Crystal & Space group & System & Method & E_f [eV] \\
\hline
potassium thallium chloride (K₂TlCl₃) & Immm & neutral point defect K_Tl, 30-atom cell, μi = μi(pure element) & r2SCAN+rVV10 & -2.21 \\
intermetallic PtNi₅Al₆ & Cmmm & neutral point defect Cᵢ, 36-atom cell, μi = μi(pure element) & GGA-PBEsol & 2.74 \\
intermetallic Y₇Pt₃ & P6₃mc & neutral point defect Cᵢ, 40-atom supercell, Pt-rich conditions & r²SCAN & -0.72 \\
ordered InP₀.₇₅As₀.₂₅ & P3m1 & neutral point defect P_As, 32-atom cell, μi = μi(pure element) & r²SCAN & -0.01 \\